First-principles data

amorphous Al40Zn34In26 oxide by r2SCAN+rVV10 (remark: a learned potential made the glass) -> density 5.007 g/cc, E-modulus 114 GPa, average cation coordination number 4.67, mean bond distance 1.969 Å, energy of formation ΔEf -2.32 eV per atom
non-crystalline Se₈₈Ge₆Sb₆ by r2SCAN with HSE06's shift (remark: a learned potential made the glass) -> n at 1550 nm 2.772
amorphous Si75Al25 oxynitride with 47% N by r²SCAN (remark: a learned potential made the glass) -> static relative permittivity εr 7.05
non-crystalline Al₂O₃–Li₂O–SiO₂ (62.5 mol% Al₂O₃, 16.1 mol% Li₂O, 21.4 mol% SiO₂) by r2SCAN+rVV10 (remark: a learned potential made the glass) -> density 2.846 g/cc, E-modulus 118 GPa, average cation coordination number 4.27, mean bond distance 1.809 Å, energy of formation ΔEf -3.09 eV per atom
non-crystalline Y₂O₃–Al₂O₃–HfO₂ (38.5 mol% Y₂O₃, 25.4 mol% Al₂O₃, 36.1 mol% HfO₂) by r2SCAN+rVV10 (remark: a learned potential made the glass) -> density 5.682 g/cc, E-modulus 126 GPa, average cation coordination number 5.78, mean bond distance 2.137 Å, energy of formation ΔEf -3.65 eV per atom
non-crystalline La₂O₃–SiO₂–TeO₂ (33.3 mol% La₂O₃, 36 mol% SiO₂, 30.7 mol% TeO₂) by r²SCAN (remark: a learned potential made the glass) -> static relative permittivity εr 16.9
non-crystalline SiO₂–P₂O₅–MgO (59.8 mol% SiO₂, 14.9 mol% P₂O₅, 25.3 mol% MgO) by r2SCAN+rVV10 (remark: a learned potential made the glass) -> density 2.490 g/cc, E-modulus 66.8 GPa, average cation coordination number 4.19, mean bond distance 1.701 Å, energy of formation ΔEf -2.80 eV per atom
non-crystalline Se₃₄.₉As₂₇Ge₁₈Si₁₃Te₇.₁ by r2SCAN+D3 (remark: a learned potential made the glass) -> per-atom formation energy -0.0943 eV per atom
amorphous As39Ge11.5Te37.1Se12.4 by r2SCAN+D3 (remark: a learned potential made the glass) -> per-atom formation energy 0.0536 eV per atom
non-crystalline B₂O₃–Al₂O₃–SiO₂ (39.2 mol% B₂O₃, 27.5 mol% Al₂O₃, 33.3 mol% SiO₂) by r²SCAN (remark: a learned potential made the glass) -> static relative permittivity εr 4.65
amorphous Sn55In19Si18Al8 oxide by r²SCAN (remark: a learned potential made the glass) -> static relative permittivity εr 13.6
non-crystalline SiO₂–ZrO₂–Al₂O₃–TiO₂ (52 mol% SiO₂, 27.1 mol% ZrO₂, 13 mol% Al₂O₃, 7.9 mol% TiO₂) by r2SCAN+rVV10 (remark: a learned potential made the glass) -> density 3.268 g/cc, E-modulus 86.1 GPa, average cation coordination number 4.62, mean bond distance 1.832 Å, energy of formation ΔEf -3.17 eV per atom